crystal, system, method, theoretical bandgap [eV]
Cu, "(001) film, about 11 Å thick, with Ir for the outermost Cu", optB86b-vdW, 0.0